Compound, Space group, Theory, Result
C18H9Cl2N3O3, "P-1, no. 2", r²SCAN+rVV10, electron density of states mass 14 m_e; effective density of conduction states at 300 K 1.3e+21 per cm³; distance to the next conduction band 0.00 eV; hole mass 4.3 m_e; hole density of states mass 4.4 m_e; effective density of valence states at 300 K 2.3e+20 per cm³
titanium(III) phosphide, "P63/mmc, no. 194", r2SCAN meta-GGA, unscreened plasma energy of free electrons 3.98 eV; least unscreened plasma energy over polarisations 3.59 eV; lowest plasmon 20.02 eV; sunlight absorbed by an opaque piece 49 %; daylight through a 10 nm film 28 %; width of hyperbolic range 0.00 eV
lithium tellurite, "C2/c, no. 15", r²SCAN+rVV10, energy above hull 0.0 meV/atom; cohesive energy 4.18 eV/atom; density 3.99 g/cm³; formation energy with spin-orbit coupling -1.793 eV/atom
Sr2AgZn, "P4/mmm, no. 123", r2SCAN meta-GGA, interband ε2 (3 eV) 6.2; interband ε2 (5 eV) 4.1
CsNp(PO4)2, "P-3, no. 147", r2SCAN meta-GGA, mean electron effective mass 21.00 electron masses
ScAgGa, "Imm2, no. 44", r2SCAN meta-GGA, states at the Fermi level per eV per atom of its element (Sc 3d) 0.78; states at the Fermi level per eV per atom of its element (Ag 4d) 0.049; states at the Fermi level per eV per atom of its element (Ga 4s) 0.013; states at the Fermi level per eV per atom of its element (Ga 4p) 0.13
BaMgAgZn2, "Imm2, no. 44", r2SCAN meta-GGA, resistivity times mean free path along worst axis 17.0 ×10⁻¹⁶ Ω m²
Sr2IrN, "P4/mmm, no. 123", r²SCAN+rVV10, resistivity times mean free path along worst axis 68.2 ×10⁻¹⁶ Ω m²